Simulation summary

r²SCAN gives one impact of a neutral 50 eV Ar atom on H-passivated Si(111) (one H per top Si) after 5.2 per nm² of H-to-F exchange (normal incidence, impact parameter 1.28 Å to F (1.6 Å above the top) and 1.25 Å to Si (0.1 Å below the top), slab at 0 K, at the instant of peak force on the projectile) (remark: not checked against measurements; one trajectory, not a mean) an E_pot − E_pot(slab at rest, projectile at ∞) of 24.83 eV.
PBEsol on r²SCAN geometries gives one impact of a neutral 25 eV Kr atom on reconstructed a-SiO₂ surface with F (impacting along the normal, in-plane distances 0.56 Å from F (1.4 Å below the top) and 0.92 Å from Si (2.3 Å below the top), at 0 K, when the force on the projectile peaks) (remark: not checked against measurements; one trajectory, not a mean; a learned potential made the glass) an E_pot − E_pot(slab at rest, projectile at ∞) of 5.41 eV.
RPBE on r²SCAN geometries gives one impact of a neutral 35 eV Ar atom on bare Mo(110) slab (snapshot at peak force on a projectile launched straight down at a 0 K slab, toward a spot 0.1 Å from the highest Mo atom, on a line 0.10 Å from a top Mo and 1.47 Å from another Mo 2.1 Å below the top) (remark: not checked against measurements; one trajectory, not a mean) an E_pot − E_pot(slab at rest, projectile at ∞) of 26.43 eV.
r²SCAN predicts that one impact of a neutral 25 eV F atom on bare Ru(0001) slab (normal incidence, impact line 0.77 Å from a top Ru atom and 1.30 Å from another Ru atom 2.0 Å below the top, slab at 0 K, at peak force on the projectile) (remark: not checked against measurements; one trajectory, not a mean) has an E_pot − E_pot(slab at rest, projectile at ∞) of 13.91 eV.
PBEsol on r²SCAN geometries predicts that one impact of a neutral 5 eV H atom on GaN(0001) with 0.75 ML Cl (three per four top-layer Ga atoms) (normal incidence, impact parameter 1.42 Å to Cl (1.8 Å above the top) and 0.16 Å to Ga (0.1 Å below the top), slab at 0 K, at the instant of peak force on the projectile) (remark: not checked against measurements; one trajectory, not a mean) has an E_pot − E_pot(slab at rest, projectile at ∞) of 3.62 eV.
r²SCAN+rVV10 on r²SCAN geometries gives one impact of a neutral 25 eV H atom on bare TiN(100) (incident along the normal, on a line that passes 1.08 Å from N at the top and 1.12 Å from Ti 0.2 Å below the top, slab at 0 K, at the moment of the greatest force on the projectile) (remark: not checked against measurements; one trajectory, not a mean; leaves out the loss to the electrons, which may be larger) an E_pot − E_pot(slab at rest, projectile at ∞) of 19.42 eV.
PBEsol on r²SCAN geometries gives one impact of a neutral 5 eV O atom on structurally rearranged model of a-Si₃N₄ with F and NH species (incidence normal to the surface, impact site 0.1 Å from the uppermost Si atom, passing 0.69 Å from F sitting 0.6 Å above the top and 0.10 Å from Si sitting 0.8 Å below the top, target at 0 K, taken at the strongest force on the projectile) (remark: not checked against measurements; one trajectory, not a mean; a learned potential made the glass) an E_pot − E_pot(slab at rest, projectile at ∞) of 0.99 eV.